Calculated properties

rhombohedral Hf2Ta5Fe6 (R-3m) by DFT (r2SCAN) => bulk elastic modulus 168 GPa
tetragonal W4FeIr5 (P4/mmm) by DFT (r2SCAN) => bulk elastic modulus 336 GPa
tetragonal Ca2Rh4ZnGa3 (P-4m2) by DFT (r2SCAN) => bulk elastic modulus 114 GPa
orthorhombic K3P11 (Pbcn) by r²SCAN+rVV10 => bulk elastic modulus 16 GPa
rhombohedral Y4Ag2GaAl (R-3m) by DFT (r2SCAN) => bulk elastic modulus 71 GPa
orthorhombic Ca2Ag5Zn5 (Pmmm) by DFT (r2SCAN) => bulk elastic modulus 76 GPa
triclinic C10H10F2O4S2 (P-1) by r²SCAN+rVV10 => bulk elastic modulus 14 GPa
cubic Ca6Ge2ON (Fm-3m) by DFT (r2SCAN) => bulk elastic modulus 63 GPa